{"compound": "α-cristobalite SiO2(101) with 4.9 single silanols per nm²", "system": "band of the Si-O stretch of OH bonded to Si (mixed with the bend of OH bonded to Si; motion of the slab's own bonds; 6 modes per cell) at the reacting site after the step O-SiMe3* + [AlMe2(OiPr)]2 → O-Al2Me3(OiPr)2* + SiMe4 (earlier: SiMe3(NMe2) binds at O-H and loses NMe2 as HNMe2), 1.6 nm² cell", "method": "rev-vdW-DF2", "remark": "the product may have lower forms", "average length of the stretching bonds [Å]": 1.642}